{"compound": "AgAlSiSe4", "space_group": "I-4", "method": "PET-MAD-S 1.6+D3(BJ) (machine-learned potential)", "lowest zone-center optical phonon frequency (negative if imaginary) [cm⁻¹]": 50.29, "mean κ_lat (T = 300 K) [W/m·K]": 2.083, "lattice thermal conductivity perpendicular to the c axis at 300 K [W/m·K]": 2.073, "c-axis lattice thermal conductivity at 300 K [W/m·K]": 2.102, "directionally averaged lattice thermal conductivity at 300 K without isotope scattering [W/m·K]": 2.117}